- HfMoN2 in P3m1, (0001) biaxial strain, ε = -2.4%: PBEsol strain normal to the (0001) plane 1.286 %
- ZnMn2Se4 in Fd-3m, [001] axis strained uniaxially by +1%: PBE net magnetic moment 1.09 μB/atom
- TaNbO5 in C2/m, C2/m order with 100% unlike pairs: PBE volume 18.3 Å³/atom
- Ga3NPAs in Cm: PBE density of states within about 0.2 eV of the Fermi level 0.014 states/eV per atom
- Os2CdZn4Ga in R-3m: PET-OMAD-S (machine-learned potential) lowest optical phonon at the zone centre (negative if imaginary) 45.57 cm⁻¹
- YNi2Si2 in I4/mmm, under 6 GPa pressure: PBE density of states within about 0.2 eV of the Fermi level 0.593 states/eV per atom
- WHfS3Se in P3m1: LDA (remark: doubtful) density of states within about 0.2 eV of the Fermi level 0.203 states/eV per atom
- GeSiO4 in Cmmm, constrained to the HfSiO4 lattice: PBE (remark: doubtful) static dielectric constant 106.3
- monoclinic copper germanium sulfide, (001) biaxial strain, ε = +1%: PBEsol longest distance from S to its first shell of neighbours 2.351 Å, strain normal to the (001) plane -0.704 %
- LuNaSSe in I4_1md: r²SCAN+D3(BJ)-ATM lowest optical phonon at the zone centre (negative if imaginary) 62.50 cm⁻¹, mean electronic relative permittivity 5.611, long-wavelength refractive index (mean over directions) 2.369
- Ti3CoSi4 in Pm: PBEsol density of states within about 0.2 eV of the Fermi level 0.581 states/eV per atom
- TaNbP2 in Pmm2, +1% uniaxial strain along [100], other dimensions held: PBE density of states within about 0.2 eV of the Fermi level 0.184 states/eV per atom